Computed values

formula	symmetry	theory	calculated band gap [eV]
Ba2GeS4	P21/m	HSE06	3.49